When orthorhombic SnBi2S4 (Pnma, #62) is calculated with r2SCAN+rVV10, the mean electron mass is 0.28 m_e. We ran r2SCAN meta-GGA on monoclinic PmPr2Rb3O6 (C2/m, #12) and found that its mean electron mass is 0.62 m_e. When orthorhombic NpCuBa2S5 (Cmc21, #36) is calculated with r2SCAN+rVV10, the mean electron mass is 6.30 m_e. When Ca2FeNbO6 (P21/c) is calculated with r2SCAN+U, the mean electron mass is 3.70 m_e. We ran r2SCAN+rVV10 on triclinic C18H13N3O3 (P-1, #2) and found that its mean electron mass is 20.00 m_e. When CsNa2Sb (Pmmn) is calculated with r2SCAN+rVV10, the mean electron mass is 0.17 m_e. We ran r2SCAN+rVV10 on C12H12FeO6 (P21/c) and found that its mean electron mass is 0.93 m_e. When TiGeO4 (Cmmm) is calculated with r2SCAN meta-GGA, the mean electron mass is 0.70 m_e.